We ran DFT (r2SCAN) on orthorhombic InGaTe2 (#23) (at p = 1 GPa) and found that its cell length a is 6.939 Å, its cell length b is 8.251 Å, its cell parameter along the c axis is 8.343 Å, its crystal density is 6.115 g cm⁻³, its nearest-neighbor distance averaged over all atoms is 2.871 Å and its shortest Ga nearest-neighbour distance is 2.654 Å.
When hexagonal SrPbP (#187) is calculated with DFT (PBE), the cell length a is 4.882 Å, the cell parameter along the c axis is 4.347 Å, the crystal density is 6.028 g cm⁻³ and the nearest-neighbor distance averaged over all atoms is 3.066 Å.
We ran DFT (PBEsol) on monoclinic AgCuSnSe3 (#8) (under uniaxial strain of -1.5% in the [100] direction) and found that its cell length a is 13.40 Å, its cell length b is 4.158 Å, its cell parameter along the c axis is 5.847 Å, its crystal density is 5.917 g cm⁻³, its nearest-neighbor distance averaged over all atoms is 2.444 Å and its shortest Cu nearest-neighbour distance is 2.371 Å.
When monoclinic WMoO6 (#11) is calculated with DFT (PBEsol), the cell length a is 3.963 Å, the cell length b is 5.302 Å, the cell parameter along the c axis is 10.61 Å, the crystal density is 5.597 g cm⁻³, the nearest-neighbor distance averaged over all atoms is 1.818 Å and the β angle of the conventional unit cell is 90.01 °.